Calculations on amorphous Ge₂₃Si₂₈Se₂₄S₂₅ (at.%) with r2SCAN+rVV10 (remark: a learned potential made the glass) yield a density ρ of 3.251 g/cm^3, a Young's modulus of elasticity of 29.6 GPa, an average CN of 3.02, an average bond length d_avg of 2.318 angstrom and an E_form of -0.266 eV atom⁻¹. With a learned potential, we obtain for amorphous Si20Ge5S75 a density ρ of 1.773 g/cm^3, a total atom concentration of 32.08 atoms/nm³ and a mean coordination number (MCN) of 2.516. With r2SCAN+rVV10, we obtain for amorphous Si₀.₇₄B₀.₁₅La₀.₁₁O₀.₅₈N₀.₈₆ (remark: a learned potential made the glass) a density ρ of 3.229 g/cm^3, a Young's modulus of elasticity of 143 GPa, an average cation coordination number of 4.17, an average bond length d_avg of 1.834 angstrom and an E_form of -1.81 eV atom⁻¹. Calculations on amorphous C₉₀B₅Si₅ (density 3.424 g/cm³) with r2SCAN+rVV10 (remark: a learned potential made the glass) yield a Young's modulus of elasticity of 794 GPa, an average CN of 3.97, an average bond length d_avg of 1.574 angstrom, an E_form of 0.598 eV atom⁻¹ and a p of 24 GPa. With r2SCAN+rVV10, we obtain for amorphous SiO₂–K₂O–ZnO (58.8 mol% SiO₂, 17.6 mol% K₂O, 23.5 mol% ZnO) (remark: a learned potential made the glass) a density ρ of 2.706 g/cm^3, a Young's modulus of elasticity of 42.8 GPa, an average cation coordination number of 4.75, an average bond length d_avg of 2.189 angstrom and an E_form of -2.59 eV atom⁻¹. With r2SCAN with HSE06's shift, we obtain for amorphous Ge₃₂Te₄₃Se₂₅ (at.%) (remark: a learned potential made the glass) an index of refraction at 1550 nm of 3.593. Calculations on amorphous Al₂O₃–HfO₂ (43.9 mol% Al₂O₃, 56.1 mol% HfO₂) with r2SCAN+rVV10 (remark: a learned potential made the glass) yield a density ρ of 6.095 g/cm^3, a Young's modulus of elasticity of 158 GPa, an average cation coordination number of 5.28, an average bond length d_avg of 1.946 angstrom and an E_form of -3.43 eV atom⁻¹. Calculations on amorphous SiO₂–B₂O₃–P₂O₅ (75 mol% SiO₂, 18.8 mol% B₂O₃, 6.3 mol% P₂O₅) with r²SCAN (remark: a learned potential made the glass) yield a dielectric constant κ (static) of 3.88. With r2SCAN with HSE06's shift, we obtain for amorphous Ge₅Si₁₅Te₄₅Se₃₅ (at.%) (remark: a learned potential made the glass) an index of refraction at 1550 nm of 3.109. With r2SCAN with HSE06's shift, we obtain for amorphous Si₀.₉₅Al₀.₀₅O₁.₂N₀.₅₂ (remark: a learned potential made the glass) a calculated optical gap E_opt from Tauc extrapolation of 5.31 eV and an index of refraction at 633 nm of 1.630. Calculations on amorphous As₅₀Te₄₀Sb₁₀ with r2SCAN+rVV10 (remark: a learned potential made the glass) yield a density ρ of 5.413 g/cm^3, a Young's modulus of elasticity of 22.5 GPa, an average CN of 2.66, an average bond length d_avg of 2.653 angstrom and an E_form of 0.0946 eV atom⁻¹. Calculations on amorphous W₅₀B₄₀Co₁₀ with r²SCAN (remark: a learned potential made the glass) yield a density ρ of 14.83 g/cm^3, an average CN of 11.4, an average bond length d_avg of 2.528 angstrom and an E_form of 0.00782 eV atom⁻¹. With r2SCAN with HSE06's shift, we obtain for amorphous Nb47Ti47Si6 oxide (remark: a learned potential made the glass) a calculated optical gap E_opt from Tauc extrapolation of 4.17 eV and an index of refraction at 633 nm of 2.247. Calculations on amorphous As₆Te₄₄Se₅₀ (at.%) with r2SCAN+rVV10 (remark: a learned potential made the glass) yield a density ρ of 5.091 g/cm^3, a Young's modulus of elasticity of 17.0 GPa, an average CN of 2.19, an average bond length d_avg of 2.587 angstrom and an E_form of 0.0849 eV atom⁻¹. Calculations on amorphous Ge₂₃Sb₂₁Te₂₆S₃₀ (at.%) with r²SCAN (remark: a learned potential made the glass) yield a dielectric constant κ (static) of 25.0. Calculations on amorphous Ge₃₅Sb₁₅Te₅₀ (at.%) with r2SCAN with HSE06's shift (remark: a learned potential made the glass) yield an index of refraction at 1550 nm of 5.023. Calculations on amorphous Ge₁₁Sb₂₉Te₂₅Se₃₅ (at.%) with r2SCAN+rVV10 (remark: a learned potential made the glass) yield a density ρ of 5.284 g/cm^3, a Young's modulus of elasticity of 21.2 GPa, an average CN of 2.65, an average bond length d_avg of 2.679 angstrom and an E_form of -0.106 eV atom⁻¹. With r2SCAN with HSE06's shift, we obtain for amorphous Ta₂O₅–TiO₂–ZrO₂ (33.3 mol% Ta₂O₅, 56 mol% TiO₂, 10.7 mol% ZrO₂) (remark: a learned potential made the glass) a calculated optical gap E_opt from Tauc extrapolation of 4.25 eV and an index of refraction at 633 nm of 2.219. With r²SCAN, we obtain for amorphous Mg₀.₆₄Si₀.₃₆O₀.₈₃N₀.₃₅ (remark: a learned potential made the glass) an E_form of -2.298 eV atom⁻¹. Calculations on amorphous SiO₂–Y₂O₃–Al₂O₃ (68.4 mol% SiO₂, 23 mol% Y₂O₃, 8.6 mol% Al₂O₃) with r2SCAN with HSE06's shift (remark: a learned potential made the glass) yield a calculated optical gap E_opt from Tauc extrapolation of 6.34 eV and an index of refraction at 633 nm of 1.711. Calculations on amorphous HfO₂–SiO₂ (69 mol% HfO₂, 31 mol% SiO₂) with r²SCAN (remark: a learned potential made the glass) yield a dielectric constant κ (static) of 13.2. Calculations on amorphous Al36La36Ta28 oxide with a learned potential yield a density ρ of 5.900 g/cm^3, a total atom concentration of 71.12 atoms/nm³ and an average cation coordination number of 5.862. With r2SCAN+rVV10, we obtain for amorphous Si₂₄Te₇₆ (at.%) (remark: a learned potential made the glass) a density ρ of 4.775 g/cm^3, a Young's modulus of elasticity of 16.2 GPa, an average CN of 2.53, an average bond length d_avg of 2.605 angstrom and an E_form of 0.0467 eV atom⁻¹. With r²SCAN, we obtain for amorphous Ca50Cu30Ti20 (remark: a learned potential made the glass) a density ρ of 2.957 g/cm^3, an average CN of 11.7, an average bond length d_avg of 3.294 angstrom and an E_form of 0.0773 eV atom⁻¹. Calculations on amorphous Ge29Se36S35 with r2SCAN with HSE06's shift (remark: a learned potential made the glass) yield an index of refraction at 1550 nm of 2.187. Calculations on amorphous Sb28Si10Se57S5 with r²SCAN (remark: a learned potential made the glass) yield a dielectric constant κ (static) of 15.9. With r²SCAN, we obtain for amorphous B₀.₃₈Si₀.₃₂Al₀.₃O₀.₆₆N₀.₆₆ (remark: a learned potential made the glass) a dielectric constant κ (static) of 6.97. With r2SCAN with HSE06's shift, we obtain for amorphous ZrO₂–TiO₂–Bi₂O₃ (51.3 mol% ZrO₂, 46.2 mol% TiO₂, 2.6 mol% Bi₂O₃) (remark: a learned potential made the glass) a calculated optical gap E_opt from Tauc extrapolation of 4.11 eV and an index of refraction at 633 nm of 2.336. With r2SCAN with HSE06's shift, we obtain for amorphous As₅Se₅₁S₄₄ (at.%) (remark: a learned potential made the glass) an index of refraction at 1550 nm of 2.436. Calculations on amorphous Ge44Te50Se6 with r2SCAN+rVV10 (remark: a learned potential made the glass) yield a density ρ of 5.465 g/cm^3, a Young's modulus of elasticity of 27.8 GPa, an average CN of 2.88, an average bond length d_avg of 2.684 angstrom and an E_form of 0.0361 eV atom⁻¹. Calculations on a-SiAlBON (18 at.% Si, 14 at.% Al, 8 at.% B, 42 at.% O and 18 at.% N) with r2SCAN+rVV10 (remark: a learned potential made the glass) yield a density ρ of 2.675 g/cm^3, a Young's modulus of elasticity of 121 GPa, an average cation coordination number of 3.90, an average bond length d_avg of 1.689 angstrom and an E_form of -2.32 eV atom⁻¹. With r2SCAN with HSE06's shift, we obtain for amorphous Si₀.₆₄B₀.₃₆O₁.₁₉N₀.₄₂ (remark: a learned potential made the glass) a calculated optical gap E_opt from Tauc extrapolation of 5.84 eV and an index of refraction at 633 nm of 1.574.